Simulation summary

We ran LDA+U on Eu2H3Cl in P-3m1 ((0001) plane strained biaxially by +1.6%) and found that its calculated band gap is 0.24 eV.

We ran r2SCAN on Ta3WO8 in I4/mmm and found that its density of states within about 0.4 eV of the Fermi level is 1.034 states/eV per atom.

We ran LDA on Zr3V3Ir2 in Pmm2 and found that its density of states within about 0.2 eV of the Fermi level is 0.982 states/eV per atom.

We ran WC on YSc2GaC in P4/mmm (remark: doubtful: it includes the strain energy of another functional's geometry) and found that its formation energy is -0.64 eV/atom.

We ran PBEsol on Pt2Co5Ni3 in P3m1 (at 5 GPa) and found that its lattice constant a is 2.560 Å, its lattice constant c is 20.09 Å, its density is 12.54 g/cm³, its mean distance to the nearest neighbour is 2.434 Å, its shortest distance from Pt to its first shell of neighbours is 2.560 Å and its longest distance from Pt to its first shell of neighbours is 2.641 Å.

We ran HSEsol on Ag2InGaO4 in P-3m1 and found that its calculated band gap is 1.67 eV.

When TiTa2Ge2 in P4/mbm is calculated with rMS-RPBEl (remark: doubtful: it includes the strain energy of another functional's geometry), the formation energy is -0.48 eV/atom.

When MoFeIr2 in P4/mmm (+1.2% uniaxial strain along [001]) is calculated with r2SCAN, the density of states within about 0.2 eV of the Fermi level is 0.630 states/eV per atom, the mean Fermi velocity is 4.341 10⁵ m/s, the energy relative to the unstrained cell is 2.600 meV/atom and the uniaxial stress, positive in tension is 5.160 GPa.

We ran HSE06 on ZrNbZn6 in Cmmm (ordered variant in P4/mmm) and found that its density of states within about 0.4 eV of the Fermi level is 0.403 states/eV per atom.

When C10H2CuF12O4 in P-1 (P = 3 GPa) is calculated with r²SCAN+D3(BJ) (remark: without LO-TO splitting), the highest zone-center phonon frequency is 3318 cm-1.

When FeMn2PtNi4 in Pmmm is calculated with BLYP (remark: not the ground state; doubtful: it includes the strain energy of another functional's geometry), the formation energy is -0.12 eV/atom.

When AgCr4MnSe8 in F-43m (-2.4% biaxial strain in the (001) plane) is calculated with PBEsol+DMFT, the largest lasting moment of a d shell in the paramagnet is 4.218 μB and the largest instantaneous moment of a d shell is 4.297 μB.